Computed values

ordered Bi₂S₁.₅Se₁.₅(010) slab (Pmc2₁, no. 26), d_slab = 11.5 Å by DFT-r2SCAN => CBM depth below vacuum 4.16 eV
Pd5Ni (P4/mmm) by PBEsol+SOC => magnetic moment per atom 0.38 μB per atom
AlNbNi₂ (P4/mmm, no. 123), Au_{Ni}, dopant: Au, 25% by optB88-vdW => density of electronic states g(E) within roughly 0.4 eV on either side of the Fermi level 0.735 states/eV per atom
CdTe (Pmmn), (001) surface, 13.8 Å film by r2SCAN+SOC (remark: doubtful: it includes the strain energy of another functional's geometry) => surface formation energy 0.44 J/m^2
Ga₂MgRuSc₄ (R-3m, no. 166), Ga_{Ru} (q = 0), periodic cell with 32 atoms by DFT-PBEsol => density of electronic states g(E) within roughly 0.4 eV on either side of the Fermi level 0.451 states/eV per atom
Sn₂V(101) slab (I4/mcm, no. 140), d_slab = 10.3 Å by HSE12s => workfunction 4.13 eV
Ti3CuZn2CdSi2 (Amm2) by DFT-r2SCAN => formation energy from the elements -0.30 eV per atom
PbS₄Zn₃ (P-43m, no. 215) by DFT-PBEsol => calculated largest eigenvalue gap in the neighborhood of the Fermi level 0.602 eV, calculated electronic gap between occupied and empty levels 0.602 eV
As₃Sb₅Se₁₂ (Pm, no. 6) by HSE06+D3 => mean separation ⟨d⟩ between antimony and its 3 closest neighbors 2.685 Å, mean separation ⟨d⟩ between arsenic and its 3 closest neighbors 2.505 Å
LaMg₈Zn₄ (I4/mmm, no. 139), Hᵢ (q = 0), 52-atom host supercell, chemical potentials taken from the elemental phases by DFT-HSE06 (remark: doubtful: it includes the strain energy of another functional's geometry) => formation energy -0.22 eV
CoPtNi3 (I4mm), neutral Co-on-Ni antisite (next to 4 Co and 8 Ni), 25-atom cell by DFT-r2SCAN => density of electronic states g(E) within roughly 0.4 eV on either side of the Fermi level 1.069 states/eV per atom, degree of spin polarisation around E_F -68.88 %, net spin magnetic moment per cell 23.69 μB, largest local magnetic moment (spin contribution) 2.070 μB
TaMn4Zn (F-43m), neutral Zn-on-Ta antisite, 24-atom cell, from the pure elements by DFT-PBEsol => formation energy 2.22 eV